Computed values

crystal  symmetry  method  result
NbW2Rh3Al6  Cmmm  r²SCAN  mean distance from W to its 12 nearest neighbours 2.834 Å
CrWB8  Pmmm  r²SCAN  mean distance from W to its 12 nearest neighbours 2.262 Å
MoWCo3Pt4  Cm  PBEsol  mean distance from W to its 12 nearest neighbours 2.666 Å; mean distance from Mo to its 12 nearest neighbours 2.668 Å